First-principles data

crystal, case, theory, remark, forward activation energy [eV]
"Si DB backed by three O atoms near the Si₀.₇₅Ge₀.₂₅(110)/SiO₂ interface, Si₀.₇₅Ge₀.₂₅ strained to Si", "4.3 Å into the amorphous SiO2 from interface 2, total charge 0, reaction: Si-H → bare Si + H on a nearby anion", RPBE, one path at one site in one model; the same calculation in HSE06 missed its lab check, 3.47
"SiO₂ on strained Si₀.₅Ge₀.₅(001), lattice-matched in-plane to Si", "Si dangling bond (backed by two Si and one Ge, a centre of the Pb family) near the interface, 0.9 Å into the Si0.5Ge0.5 from interface 1, total charge 0, reaction: Si• + HCl → Si-Cl + H", HSE06, "one path at one site in one model; a route with other bond changes is lower; the released atom ends up bonded, not free; not checked against measurements", 0.72